Simulation summary

hydrogen interstitial near the heterointerface of an amorphous Al2O3 film on amorphous InGa3Zn2O8, z = 0.6 Å into a-InGa3Zn2O8 (z = 0 at interface 1), nearest bonded atoms 1 O at q = +1, 1 Ga and 1 Zn at q = -1
functional: DFT-HSE06
remark: one site in one model; one charge is only metastable; the H stays a proton, with its electrons on the stack's own atoms; not converged with the cell's size; this method missed its lab check
E(+1/0) − EV, with EV of amorphous InGa3Zn2O8: 5.34 eV
trap level (+1/0) below EC of a-InGa3Zn2O8: -2.48 eV
E(+1/0) − EV, with EV of amorphous Al2O3: 5.08 eV
trap level (+1/0) below EC of a-Al2O3: 0.35 eV

a free-standing (101) film of 8 cation layers cut from polar orthorhombic (Pca21) HfO2, polar axis c, 1×2 cell, with 1 × (OH⁻ added on the positive face and H⁺ added on the negative face) per 73 Å² cell
functional: r2SCAN+rVV10
remark: not checked against measurements
cation layer 7 effective coordination number (layers numbered from the +P face): 6.3
cation layer 8 effective coordination number (layers numbered from the +P face): 5.0

adsorbed O atom on suspended single-layer penta-PdSe2
functional: r2SCAN+rVV10
stable charge state at midgap Fermi level: 0.00 e

w-AlN:Sc with Sc at 4.17% of cation sites, zero external stress, single Al46Sc2N48 SQS cell, concerted ferroelectric switching via layered hexagonal geometry
functional: DFT-r2SCAN
remark: the same calculation in r2SCAN+rVV10 missed its lab check; real films switch at far lower fields
intrinsic coercive field from the maximum slope of the switching path, forward: 29.7 MV/cm
intrinsic Ec from the steepest slope of the path (backward): 29.7 MV/cm

CuAl2 (copper dialuminide) (space group I4/mcm, No. 140), randomly located oxygen interstitial defects (O_i), 11.9 defects per 100 lattice sites, static lattice, directionally averaged
functional: r2SCAN + Kubo-Greenwood on PBEsol geometries
remark: not checked against measurements; a cell changed shape, which a film might not allow
electrical resistivity in the T → 0 limit: 60.7 μΩ-cm
residual resistivity per unit defect concentration: 5.1 μΩ cm per % of sites

amorphous In-Ga-Zn oxide (In:Ga:Zn = 1:1:2), Ga atom (bonded to 5 O; 3.19 Å from the defect) at an O vacancy holding two H (charge +2; as one H on metal and a hydroxyl; the missing O was bonded to 2 In and 2 Zn; nearest metals Zn at 1.8 Å, In at 2.1 Å, In at 2.4 Å, Zn at 3.0 Å and Ga at 3.4 Å)
functional: LAK on r2SCAN geometries
remark: such values missed their lab check; a learned potential made the glass; the sign means little, as η is near 1
⁷¹Ga quadrupolar coupling constant C_Q: 17.7 MHz

single gas-phase pair of neutral Br and I atoms, vs. Ecm, classical scattering on the repulsive part of V(r), lowest state found
functional: scalar-relativistic PBE0
remark: not checked against measurements
transport cross section at 100 eV: 5.34 Å²
transport cross section at 300 eV: 3.31 Å²
transport cross section at 1000 eV: 1.81 Å²
transport cross section at 3000 eV: 0.943 Å²

hydrogenated amorphous silicon carbonitride (SiCN:H) with 39% H (modelled as Si36N22C28H54), reaction Si-C + NH3 → Si-NH2 + H-C of one molecule with one Si-C bond, at one 1.92 Å bond picked for a low transition state, with the attacked Si bonded to 2 N and 2 C, and the leaving C to 1 H and 3 Si at angles of 93°, 102° and 146° to the bond, in the product
functional: r2SCAN+rVV10
remark: the glass is a bond-switching model
distance between the attacked Si and the leaving C: 3.07 Å
Si–N_mol distance at the attacked Si: 1.73 Å
distance between the N of the molecule and the transferred H: 3.76 Å
C(leaving)–H(transferred) distance: 1.09 Å

initially bare AlN(10-10), after adsorbing 6.5 Cl per nm², reaction HCl(g) → Cl(surface) + 1/2 H2(g), 0.93 nm² cell
functional: r2SCAN+rVV10
remark: not checked against measurements; a rebuilt layer, which a real surface needn't reach
mean ΔE_rxn from zero up to this coverage: -1.39 eV

amorphous SiO2 slab terminated with OH at an areal density of 4.1 nm⁻², etch step (*O)2SiF2 + HBr(g) → (*O)SiBrF2 + *OH (HBr breaking the Si-O back bond; once the site has reacted with 1 HF), reacting Si: initial d(Si-F) = 1.57, 1.58 Å, d(Si-O) = 1.60, 1.61 Å, 1.61 Å bond broken, 1.45 nm² supercell
functional: r2SCAN+rVV10
remark: not checked against measurements; one patch of a glass that a learned potential made; one site of one small amorphous model; the surface is metastable, as it has a lower form
energy of adsorption before reaction (negative = favourable): -0.40 eV
reaction energy ΔEr (product relative to isolated reactants): 0.05 eV
energy change on forming the product from the separated reactants at the most favourable site identified: -0.05 eV

gaseous SnMe(NMe2)⁻, doublet, anion of: (dimethylamido)(methyl)tin
functional: ωB97X-D3(BJ)
distance between the central Sn atom and a coordinating C atom: 2.232 Å
Sn–N interatomic distance: 2.138 Å
C-Sn-N bond angle: 94 degrees

Zr(0001)/w-Al0.67Sc0.33N(0001)/Zr(0001) junction in short circuit, 8 cation planes thick, ordered alloy with zigzag chains of the rarer cation, hcp Zr strained to fit the film, single domain, at the interface that the polarization points toward
functional: r2SCAN+rVV10
remark: not checked against measurements; an interface reacted
out-of-plane separation Δz between the film's outermost cations and the electrode's terminating plane: 2.38 Å
rumpling of the electrode's first atomic plane: 0.18 Å
areal Bader charge density of the nearer half of the electrode: 9.95 e/nm²
mean Bader charge q_Bader of the film's outermost N: -2.15 e
maximum N–cation rumpling at the film's termination (positive for N outward): 3.71 Å